Simulation summary

Formula; Symmetry; Case; Method; Remark; Result
tetragonal Pb₄HgTe₅; I4/mmm; under biaxial strain of +1% in the (001) plane; GFN1-xTB (tight binding); -; "strain energy 4.830 meV atom⁻¹; avg. in-plane stress (+ = tension) 2.590 GPa"
orthorhombic Ba₃Sn₂O₇; Cmmm; under biaxial strain of -2.4% in the (100) plane; MACE-MPA-0 (machine-learned potential); -; "strain energy 7.202 meV atom⁻¹; avg. in-plane stress (+ = tension) -2.781 GPa"
GeSi5; P3m1; +2.4% uniaxial strain along [11-20], other dimensions held; PET-MAD-S 1.6 (machine-learned potential); -; "strain energy 5.800 meV atom⁻¹; uniaxial stress (+ tensile, − compressive) 3.681 GPa"
tetragonal K₂TeBrCl₅; I4mm; -2.4% uniaxial strain parallel to [100]; PBEsol; -; "strain energy 1.569 meV atom⁻¹; uniaxial stress (+ tensile, − compressive) -0.561 GPa"
orthorhombic Ga₅Al₃P₈; Amm2; -2% uniaxial strain parallel to [001]; MACE-MPA-0 (machine-learned potential); -; "strain energy 1.919 meV atom⁻¹; uniaxial stress (+ tensile, − compressive) -1.436 GPa"
trigonal CsKRhF₆; P3m1; shear strain of +4.5% between the [0001] and [11̄00] directions; PET-OMat-S (machine-learned potential); doubtful: it relaxed to a cell whose proportions differ from the given one's by over 8%; "strain energy 0.770 meV atom⁻¹; σ_shear 0.274 GPa"
hexagonal MgMoN₂; P6₃/mmc; under biaxial strain of +3% in the (0001) plane, other dimensions fixed; CHGNet 0.3.0+D3(BJ) (machine-learned potential); -; "strain energy 28.61 meV atom⁻¹; avg. in-plane stress (+ = tension) 14.44 GPa"
rhombohedral GaAl₄N₂P₃; R3m; under biaxial strain of -1.6% in the (101̄0) plane; PET-MAD-S 1.6 (machine-learned potential); -; "strain energy 6.079 meV atom⁻¹; avg. in-plane stress (+ = tension) -3.777 GPa"
Ta2Ir5Co; Amm2; +1% biaxial strain in the (001) plane, other dimensions held; PET-OMat-S (machine-learned potential); -; "strain energy 6.607 meV atom⁻¹; avg. in-plane stress (+ = tension) 7.066 GPa"
FeAuSb4; P2/m; -3% biaxial strain in the (001) plane; PET-OMat-S (machine-learned potential); -; "strain energy 15.87 meV atom⁻¹; avg. in-plane stress (+ = tension) -3.715 GPa"
Hg5Se4Te; R3m; +1.5% biaxial strain in the (0001) plane; Stillinger-Weber (force field); -; "strain energy 3.169 meV atom⁻¹; avg. in-plane stress (+ = tension) 1.155 GPa"
CuAl2S3I; Cm; +4.5% uniaxial strain along [100]; r2SCAN; -; "strain energy 11.05 meV atom⁻¹; uniaxial stress (+ tensile, − compressive) 3.475 GPa"
hexagonal Au₅Zn; P6̄2m; -0.5% uniaxial strain parallel to [0001]; PET-OMat-S (machine-learned potential); -; "strain energy 0.123 meV atom⁻¹; uniaxial stress (+ tensile, − compressive) -0.452 GPa"
monoclinic FeSeO; P2₁/c; under biaxial strain of -2.4% in the (100) plane; PBEsol; -; "strain energy 18.35 meV atom⁻¹; avg. in-plane stress (+ = tension) -10.86 GPa"
OsReO₆; -; two-dimensional (2D) nanosheet, biaxial strain ε∥ = +3.2%; PET-OMat-S (machine-learned potential); -; "strain energy 32.24 meV atom⁻¹; mean normal membrane stress (tension positive) 8.485 N/m"
Ta2O5; Pbam; +2% uniaxial strain along [100], other dimensions held; PET-OMAD-S+D3(BJ) (machine-learned potential); doubtful: it relaxed to a cell whose proportions differ from the given one's by over 8%; "strain energy 2.590 meV atom⁻¹; uniaxial stress (+ tensile, − compressive) 1.929 GPa"
tetragonal La₂Ni₄CuSi₃; P4̄m2; under biaxial strain of -1.5% in the (110) plane; SevenNet-0 (machine-learned potential); -; "strain energy 2.228 meV atom⁻¹; avg. in-plane stress (+ = tension) -1.452 GPa"
YCu2Sn2; P4/nmm; +1% biaxial strain in the (001) plane; MACE-MPA-0 (machine-learned potential); -; "strain energy 1.085 meV atom⁻¹; avg. in-plane stress (+ = tension) 0.824 GPa"
SiSn; P63mc; +3% biaxial strain in the (0001) plane; PBEsol; -; "strain energy 19.41 meV atom⁻¹; avg. in-plane stress (+ = tension) 3.789 GPa"
tetragonal ZnSnSb₂; I4̄2d; +3% uniaxial strain parallel to [100]; r2SCAN+SOC; -; "strain energy 4.247 meV atom⁻¹; uniaxial stress (+ tensile, − compressive) 1.486 GPa"
In6AlP5Sb2; R3m; +1.2% biaxial strain in the (0001) plane; r2SCAN; -; "strain energy 2.977 meV atom⁻¹; avg. in-plane stress (+ = tension) 1.447 GPa"
rhombohedral Mg₂LaTaO₆; R3̄; under uniaxial strain of +3% in the [112̄0] direction, other dimensions fixed; r2SCAN; -; "strain energy 9.388 meV atom⁻¹; uniaxial stress (+ tensile, − compressive) 7.972 GPa"
orthorhombic Sr₄Pd₈Bi₃Sb; Fmm2; under biaxial strain of -1.5% in the (010) plane; PET-OMAD-S (machine-learned potential); -; "strain energy 3.413 meV atom⁻¹; avg. in-plane stress (+ = tension) -1.545 GPa"
orthorhombic TiNbW₂Al₁₂; Pmmm; +1% uniaxial strain parallel to [100]; PET-OMAD-S (machine-learned potential); -; "strain energy 0.605 meV atom⁻¹; uniaxial stress (+ tensile, − compressive) 1.249 GPa"